First-principles data

Compound & Space group & Theory & Mean plasma energy ħω_p [eV] \\
\hline
CsRh2P2 & I4/mmm & r2SCAN, from the Fermi surface & 3.38 \\
Ti4C3 & C2/m & r2SCAN, from the Fermi surface & 3.52 \\